First-principles data

compound, space group, functional, C33 [GPa], C44 [GPa], Poisson's ratio ν_H in the Hill approximation
TiSn3S6Te2, #156, rVV10, 36.58, 8.91, 0.295